First-principles data

[HSE06] C11H12N2O2 [P-1, No. 2]: theoretical VBM–CBM gap = 4.43 eV
[r2SCAN] Na6WP4 (sodium tungsten phosphide) [P6_3mc, No. 186]: energy separation between the two highest valence bands = 0.00 eV
[HSE06] K2YUS4 (potassium yttrium uranium sulfide) [P2/m, No. 10]: theoretical Eg^dir = 0.68 eV
[r2SCAN] intermetallic Nb2MoMn [Fm-3m, No. 225]: mean atoms-in-molecules (AIM) charge on Nb = 0.62 e, mean atoms-in-molecules (AIM) charge on Mo = -0.71 e, mean atoms-in-molecules (AIM) charge on Mn = -0.52 e
[r2SCAN+rVV10] KBa2InI6 (potassium barium indium iodide) [R3, No. 146]: formation energy per atom = -1.61 eV atom⁻¹
[r2SCAN] intermetallic Zr8NbBi2 [C2/m, No. 12]: Zr–Nb nearest-neighbor distance = 3.01 angstrom, nearest-neighbour Zr–Zr distance = 3.01 angstrom, Zr–Bi nearest-neighbor distance = 3.02 angstrom
[r2SCAN+rVV10] C14H16N2O6Zn [P2_1/c, No. 14]: bulk elastic modulus = 22 GPa
[r2SCAN+rVV10] Ni2PtTe6 (nickel platinum telluride) [C2/m, No. 12]: mean Ni Bader volume = 12.7 Å^3, mean Pt Bader volume = 20.7 Å^3, mean Te Bader volume = 27.5 Å^3
[r2SCAN] Mg3VIr4 [P4/mmm]: wavelength at the reflectance minimum = 670 nm, dip reflectivity R_dip = 54 %
[r2SCAN+U] InPuBr4 (indium plutonium bromide) [C2/c, No. 15]: E_above_hull = 17 meV/atom, density = 5.00 g/cc
[r2SCAN] intermetallic Zr2Ga [P-62m, No. 189]: mean atoms-in-molecules (AIM) charge on Zr = 0.92 e, mean atoms-in-molecules (AIM) charge on Ga = -1.84 e
[r2SCAN] intermetallic Li6MgPb2 [P-3m1, No. 164]: R at λ = 450 nm = 60 %, R at λ = 550 nm = 56 %, R at λ = 633 nm = 51 %, R at λ = 650 nm = 50 %